Compound & Symmetry & Method & Result \\
\hline
Ni$_{6}$AlAs & P4/mmm, tetragonal & r2SCAN meta-GGA & Ni 3d partial density of states at the Fermi level per eV per Ni atom 0.69; Al 3p partial density of states at the Fermi level per eV per Al atom 0.056; As 4s partial density of states at the Fermi level per eV per As atom 0.001; As 4p partial density of states at the Fermi level per eV per As atom 0.13 \\
SrNi$_{5}$As$_{3}$ & Cmcm, orthorhombic & r2SCAN meta-GGA & Sr 4d partial density of states at the Fermi level per eV per Sr atom 0.26; Ni 3d partial density of states at the Fermi level per eV per Ni atom 0.60; As 4s partial density of states at the Fermi level per eV per As atom 0.028; As 4p partial density of states at the Fermi level per eV per As atom 0.34 \\